Simulation summary

Ir(111) slab with a p(2×2) array of O adatoms in threefold fcc positions (¼ monolayer), surface Ir atom (bonded to 9 Ir, and to Cl of the adsorbate; 1.2 Å below the adsorbate-free surface's top heavy atom) beside intact adsorbed GaCl3, adsorbed at an areal density of 0.98/nm² | r2SCAN+rVV10 (remark: at best metastable, as a reacted form is lower) | min. Ir-Ir bond distance: 2.72 Å | length of the longest iridium–iridium bond: 2.74 Å | Ir–Cl(ads) bond length: 2.44 Å